Simulation summary

unsupported 6-cation-layer HfO2 (101) slab cleaved from the tetragonal P42/nmc phase, indexed on a 3.6 × 3.6 × 5.2 Å cell, bare, doped with 1 Nb for Hf and 1 N for O per 45 Å² cell, dopants in the middle layers by one-shot HSE06 on r2SCAN+rVV10 orbitals and geometries (remark: not checked against measurements; the doped film is only metastable) → solution energy (taking up monoclinic NbON and giving off monoclinic HfO2) 0.570 eV per Nb